First-principles data

At the PBEsol level, orthorhombic CsErCdSe₃ (space group Cmcm, orthorhombic) shows a crystallographic density Dx of 5.902 g/cm^3, a ⟨dNN⟩ of 2.807 Å, a lattice parameter a of 4.229 Å, a unit-cell parameter b of 15.79 Å, a c of 10.94 Å and a mean distance d_avg of the 6 nearest atoms from the Er site of 2.881 Å.
At the r²SCAN level, trigonal BaMgAg₂Ta₂O₈ (space group P3̄, trigonal) shows a crystallographic density Dx of 7.020 g/cm^3, a ⟨dNN⟩ of 2.012 Å, a lattice parameter a of 5.694 Å, a c of 7.306 Å and a mean distance d_avg of the 4 nearest atoms from the Ta site of 1.862 Å.
At the r²SCAN level, Cd2SSe (space group P3m1) shows a crystallographic density Dx of 5.134 g/cm^3, a ⟨dNN⟩ of 2.577 Å, a lattice parameter a of 4.253 Å, a c of 6.936 Å and a mean distance d_avg of the 4 nearest atoms from the Cd site of 2.604 Å.
At the HSE06 level, trigonal CsRbZnFeH₆ (space group P3m1, trigonal) shows a crystallographic density Dx of 3.825 g/cm^3, a ⟨dNN⟩ of 1.937 Å, a lattice parameter a of 6.119 Å, a c of 4.628 Å and a mean distance d_avg of the 6 nearest atoms from the Zn site of 1.934 Å.